Computed values

According to DFT-r2SCAN, monoclinic Ca7 Ge1 O48 Ru16 (space group #8) has a ρ of 5.04 g/cc and a cohesive energy of the solid of 5.13 eV/atom.